Calculated properties

Calculations on V_O near the a-SiO2/a-InGaZnO4 interface, model 2 (within a-SiO2, 5.7 Å beyond interface 2, first shell of 2 Si) with r2SCAN (remark: one site in one model; one charge is only metastable; the same calculation in HSE06 missed its lab check) yield a +2/0 CTL referenced to the VBM of amorphous InGaZnO4 of 1.75 eV.

Calculations on N_O defect near the interface between amorphous Al2O3 and the amorphous InGaZnO4 beneath it (depth in a-InGaZnO4 = 6.5 Å, relative to interface 1) with HISS (remark: one site in one model; a metastable level in HSE06; the same calculation in HSE06 missed its lab check) yield a 0/-1 CTL referenced to the VBM of amorphous InGaZnO4 of 2.13 eV.